Simulation summary

LaCoAl4 in Pmma, -0.8% uniaxial strain along [001] by GGA-PBEsol → first-shell Co bond distance (max.) 2.555 Å, average lateral strain 0.161 %